Simulation summary

An Ag atom occupying a C lattice site in 4H-SiC (4H, hexagonal carbon site, +3 charge state, defect density 1e20 cm⁻³, electron-phonon scattering neglected) was studied in PBEsol (partly with r²SCAN force constants) + T-matrix and Boltzmann transport (remark: the same calculation in r2SCAN missed its lab check on dopants that give free carriers; the defect's scattering is probably a little low; from a small supercell, whose images affect the defect strongly), where its average phonon-defect scattering rate at 2 THz due to force-constant changes only equals 2.1 ns⁻¹, its average phonon-defect scattering rate at 3 THz due to force-constant changes only equals 340 ns⁻¹, its average phonon-defect scattering rate at 4 THz due to force-constant changes only equals 48 ns⁻¹, its average phonon-defect scattering rate at 6 THz due to force-constant changes only equals 35 ns⁻¹, its average phonon-defect scattering rate at 8 THz due to force-constant changes only equals 110 ns⁻¹ and its average phonon-defect scattering rate at 12 THz due to force-constant changes only equals 120 ns⁻¹.